optB88-vdW//PBE0-D3(BJ) gives the gas-phase reaction Nb2Cl10 → 2 NbCl5 (remark: not checked against measurements) a reaction enthalpy for dissociation at 298 K of 48.1 kJ mol⁻¹.
r2SCAN-D4//PBE0-D3(BJ) predicts that the gas-phase reaction [AgH]2 → 2 AgH (remark: not checked against measurements) has a reaction enthalpy for dissociation at 298 K of 112.8 kJ mol⁻¹.
ωB97M-V//PBE0-D3(BJ) gives the gas-phase reaction [Zn(OiPr)2]2 → 2 Zn(OiPr)2 (remark: not checked against measurements) a reaction enthalpy for dissociation at 298 K of 178.9 kJ mol⁻¹, a free energy change ΔG for the reaction at 298 K, 1 bar of 119 kJ mol⁻¹, a free energy change ΔG for the reaction at 500 K, 1 bar of 76 kJ mol⁻¹ and a free energy change ΔG for the reaction at 700 K, 1 bar of 32 kJ mol⁻¹.
ωB97M-V//PBE0-D3(BJ) gives the gas-phase reaction [Zr(iPr)4]2 → 2 Zr(iPr)4 (remark: not checked against measurements; the dimer is a loose pair) a reaction enthalpy for dissociation at 298 K of 34.3 kJ mol⁻¹, a free energy change ΔG for the reaction at 298 K, 1 bar of -28 kJ mol⁻¹, a free energy change ΔG for the reaction at 500 K, 1 bar of -73 kJ mol⁻¹ and a free energy change ΔG for the reaction at 700 K, 1 bar of -117 kJ mol⁻¹.
CCSD(T)//PBE0-D3(BJ) gives the gas-phase reaction [BaMe2]2 → 2 BaMe2 (remark: not checked against measurements) a reaction enthalpy for dissociation at 298 K of 208.6 kJ mol⁻¹.
ωB97M(2)//PBE0-D3(BJ) gives the gas-phase reaction [V(iPr)4]2 → 2 V(iPr)4 (remark: not checked against measurements; a ground state's spin is unsure; the dimer is a loose pair) a reaction enthalpy for dissociation at 298 K of 15.4 kJ mol⁻¹.
ωB97M-V//PBE0-D3(BJ) predicts that the gas-phase reaction [Ti(iPr)4]2 → 2 Ti(iPr)4 (remark: not checked against measurements; the dimer is a loose pair) has a reaction enthalpy for dissociation at 298 K of 24.3 kJ mol⁻¹, a free energy change ΔG for the reaction at 298 K, 1 bar of -33 kJ mol⁻¹, a free energy change ΔG for the reaction at 500 K, 1 bar of -74 kJ mol⁻¹ and a free energy change ΔG for the reaction at 700 K, 1 bar of -115 kJ mol⁻¹.
r2SCAN-D4//PBE0-D3(BJ) gives the gas-phase reaction [Ca(OiPr)2]2 → 2 Ca(OiPr)2 (remark: not checked against measurements) a reaction enthalpy for dissociation at 298 K of 254.5 kJ mol⁻¹.